DFT results

Compound  Symmetry  Functional  Result
ScFe3Rh4  P4/mmm, #123  r2SCAN  mean Bader charge on scandium atoms 1.58 e; mean Bader charge on iron atoms 0.61 e; mean Bader charge on rhodium atoms -0.85 e
TiVTc2  Fm-3m  r2SCAN  mean Bader charge on titanium atoms 1.30 e; mean Bader charge on vanadium atoms 0.93 e; mean Bader charge on technetium atoms -1.11 e